Simulation summary

compound & system & method & remark & IR band intensity per simulation cell (electric field along the surface normal) [km/mol] \\
\hline
H/Si(100)-(2×1) at 1 ML coverage (one H on each dimerized Si) & band of the Si-H stretch of SiH bonded to three Si (8 modes per cell), computational cell 1.2 nm² in area & GGA-PBEsol & not checked against measurements & 110 \\